DFT results

Q: What does r2SCAN+rVV10 give for monoclinic P21/c Hf₀.₅Zr₀.₅O₂ with 12.5% cation-site Al doping and 3.12% of O sites vacant for charge compensation (on a (111) polar-phase template at 0% epitaxial strain, in its own energetically favored orientation, one Hf₁₄Zr₁₄Al₄O₆₂ quasirandom configuration) (remark: the monoclinic phase is strongly distorted)?
A: The average QTAIM atomic charge of Al is 2.59 e, the average QTAIM atomic charge of Hf is 2.72 e, the average QTAIM atomic charge of Zr is 2.68 e and the average QTAIM atomic charge of O is -1.39 e.

Q: What does PBE0-D3(BJ)/SMD//B3LYP-D4 give for F⁻-induced Ge–O bond scission in the GeO₂ model cluster Ge(OH)F₂-OGe(OH)₃ in water (3 added explicit waters, c(etchant) = 1 mol/L, along the associative path) (remark: this method missed its lab check)?
A: The G(TS4) − G(separated reactants) for Ge-O cleavage at 25 °C is -13.5 kJ/mol and the G(product complex) − G(separated reactants) at 25 °C is -37.7 kJ/mol.

Q: What does HSE give for P migration by the interstitial mechanism in rutile GeO2 in P42/mnm (path: the lowest for long-range travel, charge +3) (remark: not checked against measurements)?
A: The minimum eigenvalue of ΔPij = Pij(saddle) − ⟨Pij(ground state)⟩, averaged over orientations, P being the elastic dipole tensor (positive for expansion) is -12.4 eV, the second-largest eigenvalue of the migration dipole tensor P_sad − ⟨Pgs⟩, ground state averaged over its orientations, positive sign for dilation is 1.6 eV and the maximum eigenvalue of the elastic dipole difference P_saddle − ⟨Pgs⟩, with ⟨ ⟩ the average over orientations (positive = expansive) is 9.9 eV.

Task: estimate the PBE0-D3(BJ) result for the gas-phase reaction WCl4(OH)2 → WCl4(OH) + OH (remark: not checked against measurements).
Answer: bond dissociation enthalpy, ΔH_298 283.8 kJ/mol and ΔS of reaction at T = 298 K and p = 1 bar 172 J/(mol K)